DFT results

formula	symmetry	theory	remark	result
Ti3AlTe6	R-3	PBEsol	without LO-TO splitting	highest Γ-point phonon frequency 272 1/cm
Co4CuAl3	P4mm	r²SCAN	-	E_f -0.21 eV per atom
Ni8AgAu	P2/m	SevenNet-0 (machine-learned potential)	-	lowest optical-branch frequency at the BZ center (negative for an imaginary mode) 18.06 1/cm
RbClF	I4/mmm	TM	-	calculated band-gap energy 3.20 eV